Simulation summary

Cs3RbKNaAs2 (P3m1) by MS1 (remark: doubtful: it includes the strain energy of another functional's geometry) => energy of mixing from Rb4KNaAs2 and Cs4KNaAs2 in the P-6m2 structure 3.178 meV/atom
ordered CsRbK$_{0.5}$Na$_{0.5}$As (P3m1) by LDA (remark: doubtful: it includes the strain energy of another functional's geometry) => energy of mixing from Rb4KNaAs2 and Cs4KNaAs2 in the P-6m2 structure 5.221 meV/atom